With optPBE-vdW, we obtain for the (010) facet of Na<sub>2</sub>TlAs in #11 (4.5 Å film) a valence band maximum below the vacuum level of 2.9 eV.